{"formula": "Ca3Zr3WN8", "sg": "R-3m", "xc": "r2SCAN", "electric field gradient V_zz at Ca [×10²¹ V/m²]": -2.97, "quadrupole asymmetry parameter for calcium": 0.03, "Ca quadrupolar coupling constant C_Q (absolute value) [MHz]": 2.93, "highest Ca NQR frequency [MHz]": 0.627, "electric field gradient V_zz at Zr [×10²¹ V/m²]": 4.81, "quadrupole asymmetry parameter for zirconium": 0.62}
{"formula": "Y2PtSb", "sg": "Amm2", "xc": "r²SCAN+rVV10", "total DOS at the Fermi energy calculated with SOC [per eV per atom]": 0.38}
{"formula": "VMn2Ir", "sg": "Fm-3m", "xc": "r2SCAN", "vanadium 3d density of states at the Fermi energy per eV per vanadium atom": 0.36, "manganese 3d density of states at the Fermi energy per eV per manganese atom": 0.34, "iridium 5d density of states at the Fermi energy per eV per iridium atom": 0.51}
{"formula": "Ti3Se2S4", "sg": "P3m1", "xc": "r²SCAN+rVV10", "real permittivity ε′ at 633 nm": 3.2, "imaginary dielectric function ε_2(633 nm)": 13}